Calculated properties

Calculations on gaseous HfCl(OMe)2 (name: chlorodimethoxohafnium) with ωB97M-V//ωB97X-D3(BJ) yield a Hf 5d share of the orbital emptied by vertical ionization of 56 %, a Hf 6s share of the orbital emptied by vertical ionization of 38 %, a share of the orbital emptied by vertical ionization that lies outside the free atoms' occupied shells of 6 % and a root-mean-square radius of the orbital emptied by vertical ionization of 1.7 Å.

With ωB97M-V//ωB97X-D3(BJ), we obtain for gaseous HfCp(OH)2 (name: (cyclopentadienyl)dihydroxohafnium) a Hf 5d share of the orbital emptied by vertical ionization of 62 %, a Hf 6s share of the orbital emptied by vertical ionization of 28 %, a C 2p share of the orbital emptied by vertical ionization of 5 %, a share of the orbital emptied by vertical ionization that lies outside the free atoms' occupied shells of 5 % and a root-mean-square radius of the orbital emptied by vertical ionization of 1.7 Å.

Calculations on gaseous HfCl2I (name: dichloroiodohafnium) with ωB97M-V//ωB97X-D3(BJ) yield a Hf 5d share of the orbital emptied by vertical ionization of 65 %, a Hf 6s share of the orbital emptied by vertical ionization of 27 %, a share of the orbital emptied by vertical ionization that lies outside the free atoms' occupied shells of 8 % and a root-mean-square radius of the orbital emptied by vertical ionization of 1.6 Å.

Calculations on gaseous Hf(MeCp)2Me (name: methylbis(methylcyclopentadienyl)hafnium) with ωB97M-V//ωB97X-D3(BJ) yield a Hf 5d share of the orbital emptied by vertical ionization of 68 %, a Hf 6s share of the orbital emptied by vertical ionization of 14 %, a C 2p share of the orbital emptied by vertical ionization of 13 % and a root-mean-square radius of the orbital emptied by vertical ionization of 1.8 Å.